Calculated properties

amorphous In-Ga-Zn oxide (In:Ga:Zn = 2:3:1), O atom (bonded to 1 In, 1 Ga and 1 Zn; 3.98 Å from the defect) at interstitial H (charge +1; as a hydroxyl; nearest metals Zn at 2.3 Å, Ga at 2.6 Å, In at 2.6 Å, In at 2.7 Å and Ga at 2.9 Å) by r²SCAN (remark: such values missed their lab check; a learned potential made the glass) -> quadrupole coupling C_Q of ¹⁷O 6.18 MHz, field-gradient asymmetry η 0.58